DFT results

PET-OMat-S (machine-learned potential) predicts that MgTe3 (space group P-421m, No. 113) has a ΔEf of -0.24 eV atom⁻¹. PBE+D3(BJ) predicts that Ag2Rb2SiGeO6 (space group C2, No. 5) has a directionally averaged hole effective mass (harmonic mean) of 1.166 m₀. DFT-LDA predicts that silicon carbide (space group P63/mmc, No. 194) has a density of states within about 0.2 eV of the Fermi energy of 0.111 states/eV per atom and a relative energy E_rel (reference: R3m structure) of 775.5 meV/atom. DFT (PBEsol) predicts that ordered Sc0.8Al0.2N (space group R-3m, No. 166) (ε_[0001] = -2.4%, uniaxial) has an average volume per atom of 10.5 Å³ per atom. PET-OMAD-S (machine-learned potential) gives Bi3Ga2In (space group P3m1, No. 156) ((10-10) in-plane biaxial strain of +2.25%) an average volume per atom of 34.6 Å³ per atom. PBE+D3(BJ) predicts that GaCuBr4 (space group P2/m, No. 10) has an average volume per atom of 24.8 Å³ per atom. PBE0@PBE predicts that ordered W0.75Mo0.25O3 (space group P4, No. 75) ((100) in-plane biaxial strain of -1%) has a computed band gap Eg of 3.03 eV. DFT (r2SCAN) predicts that TiPbO2S (space group Pmm2, No. 25) (remark: doubtful: it includes the strain energy of another functional's geometry) has a ΔEf of -1.98 eV atom⁻¹.